First-principles data

Crystal, Space group, Case, Method, Remark, Substitution energy [eV]
ZnGa8Al2, Cmmm, "Pb-on-Al substitution, 1/6 substitution", BEEF-vdW, doubtful: it includes the strain energy of another functional's geometry, 0.12